DFT results

With r²SCAN, we obtain for As2 Sb1 Sn4 [I-42m, No. 121] a mean atomic volume of 30.6 Å³ per atom.